Calculations on hexagonal lanthanum chloride with r2SCAN+rVV10 yield a theoretical density of 3.87 g/cm3, an energy relative to competing phases of -456 meV atom⁻¹ and a cohesive energy of 4.91 eV atom⁻¹. Experimentally, LaCl3 (P63/m) has a density of 3.84 g/cm³ (298 K) and a cohesive energy of 4.84 eV per atom (heats of formation).
With LDA, we obtain for trigonal LiThCuP₂ [P3m1] a theoretical density of 6.78 g/cm3.
With r2SCAN, we obtain for tetragonal Re₂O₅ (rhenium(V) oxide) [I4/mmm] (nonmagnetic calculation) a theoretical density of 6.37 g/cm3 and an electronic density of states at the Fermi level N(EF) of 0.597 per eV per atom. When Re2O5 (tetragonal) is measured, the density is 7 g/cm³.
Calculations on rhombohedral LiNbS₂ [R3m] with r2SCAN yield a theoretical density of 4.29 g/cm3, an energy relative to competing phases of 14 meV atom⁻¹ and a cohesive energy of 4.97 eV atom⁻¹.
With r2SCAN+rVV10, we obtain for rhombohedral PbZnTe₂ [R3m] a theoretical density of 6.75 g/cm3, an energy relative to competing phases of 87 meV atom⁻¹ and a cohesive energy of 2.87 eV atom⁻¹.
With r2SCAN, we obtain for LiPt3B [P-62m] a theoretical density of 14.54 g/cm3, an energy relative to competing phases of -63 meV atom⁻¹, a cohesive energy of 5.52 eV atom⁻¹ and an electronic density of states at the Fermi level N(EF) of 0.32 per eV per atom.
With r2SCAN+rVV10, we obtain for monoclinic Sn₄Sb₅Te₃ [Cm] (nonmagnetic calculation) a theoretical density of 6.46 g/cm3, a cohesive energy of 3.07 eV atom⁻¹ and an electronic density of states at the Fermi level N(EF) of 0.258 per eV per atom.
Calculations on trigonal PrAgCl₄ [P3] with r2SCAN+rVV10 yield a theoretical density of 4.74 g/cm3 and an energy relative to competing phases of 18 meV atom⁻¹.
Calculations on hexagonal Ba₅In₅Bi [P6̄m2] with r2SCAN yield a theoretical density of 6.06 g/cm3, an energy relative to competing phases of 36 meV atom⁻¹, a cohesive energy of 2.94 eV atom⁻¹ and an electronic density of states at the Fermi level N(EF) of 0.23 per eV per atom.
Calculations on Cu2HgZrSe4 [I-42m] with r2SCAN yield a theoretical density of 6.20 g/cm3, an energy relative to competing phases of 108 meV atom⁻¹ and a cohesive energy of 3.63 eV atom⁻¹.
With r2SCAN+rVV10, we obtain for alumotantite (aluminum tantalate) a theoretical density of 7.56 g/cm3, an energy relative to competing phases of -34 meV atom⁻¹ and a cohesive energy of 7.18 eV atom⁻¹. In the lab, AlTaO4 (Pbcn) shows a density of 7.47 g/cm³ (alumotantite).
Calculations on rhombohedral Tl₂Zr(BO₃)₂ [R3̄m] with r2SCAN yield a theoretical density of 6.45 g/cm3, an energy relative to competing phases of 1 meV atom⁻¹ and a cohesive energy of 6.02 eV atom⁻¹.